Ca2MnAsO6 (P2_1/m, monoclinic) | r2SCAN+U | elastic constant (C11) 272 GPa | elastic constant (C12) 97.6 GPa | elastic constant (C13) 112 GPa | elastic constant (C22) 326 GPa | elastic constant (C23) 100 GPa | elastic constant (C33) 277 GPa